Simulation summary

cluster of 5 Ti atoms on Ta(110) (lowest-lying isomer found, unreacted with the support) was studied in DFT-PBEsol (remark: the same calculation in r2SCAN+rVV10 missed its lab check), where its binding energy per atom relative to isolated adatoms (positive = bound) equals 0.45 eV, its energy required to detach a single atom from the cluster onto the bare surface as an isolated adatom equals 0.58 eV, its E$_{form}$ per atom (vs. bulk metal) equals 0.04 eV, its binding energy per atom relative to free atoms (positive = bound) equals 5.78 eV and its energy cost of dividing into two surface-bound clusters with 3 and 2 atoms equals 0.80 eV.
Within rev-vdW-DF2, Mn_5/α-cristobalite SiO$_{2}$(101) with 4.9 single Si–OH groups per nm² (lowest-lying isomer found, unreacted with the support) (remark: the same calculation in r2SCAN+rVV10 missed its lab check; rests on an intact structure that is metastable against reacting with the surface; its magnetic state differs between methods) is found to have a binding energy per atom relative to isolated adatoms (positive = bound) of 1.10 eV, an energy required to detach a single atom from the cluster onto the bare surface as an isolated adatom of 1.89 eV, a binding energy per atom relative to free atoms (positive = bound) of 1.49 eV and an energy cost of dividing into two surface-bound clusters with 3 and 2 atoms of 3.38 eV.
Within DFT-PBEsol, a 5-atom Cu cluster on the β-Si$_{3}$N$_{4}$(10$\bar{1}$0) surface with NH$_{2}$ and NH groups at 4.5 and 4.5 per nm², respectively (lowest-lying isomer found, unreacted with the support) (remark: the same calculation in r2SCAN+rVV10 missed its lab check; may include a change of the surface itself) is found to have a binding energy per atom relative to isolated adatoms (positive = bound) of 1.42 eV.
a 5-atom Mn cluster on graphene (lowest form found, unreacted with the surface) was studied in DFT-PBEsol (remark: the same calculation in r2SCAN+rVV10 missed its lab check; a cluster changed between flat and heaped in this method; the flat form may be barely stable, or a saddle), where its binding energy per atom relative to isolated adatoms (positive = bound) equals 1.59 eV, its energy required to detach a single atom from the cluster onto the bare surface as an isolated adatom equals 2.26 eV, its binding energy per atom relative to free atoms (positive = bound) equals 2.07 eV and its energy cost of dividing into two surface-bound clusters with 3 and 2 atoms equals 2.92 eV.